* zinc-blende ZnS, Re(Zn): HSE06 hybrid DFT nearest-neighbor Re-S distance (charge state +3) 2.22 Å, off-center distance of the Re dopant, charge state +3 0.05 Å, nearest-neighbor Re-S distance (charge state +2) 2.26 Å, off-center distance of the Re dopant, charge state +2 0.04 Å, nearest-neighbor Re-S distance (charge state +1) 2.29 Å, off-center distance of the Re dopant, charge state +1 0.02 Å